Task: estimate the r2SCAN result for HoH2 in Fm-3m.
Answer: intensity reflection coefficient at 450 nm 28 %, intensity reflection coefficient at 550 nm 19 %, intensity reflection coefficient at 633 nm 5 % and intensity reflection coefficient at 650 nm 2 %

Q: What does HSE06 give for Rb2NaCrCl6 in Fm-3m?
A: The calculated minimum vertical gap between the valence and conduction bands is 3.90 eV.